Compound; Space group; Functional; ρ × λ (directional average) [10⁻¹⁶ Ω m²]; ρλ figure of merit for basal-plane transport [10⁻¹⁶ Ω m²]; ρ × λ parallel to the c axis [10⁻¹⁶ Ω m²]; Poisson's ratio (Hill); Longitudinal sound speed in the polycrystalline material [km s⁻¹]; Transverse acoustic velocity vT in polycrystalline form [km s⁻¹]
HfZrMoZn; P4mm; DFT (PBEsol); 9.118; 8.173; 11.86; 0.350; 4.362; 2.096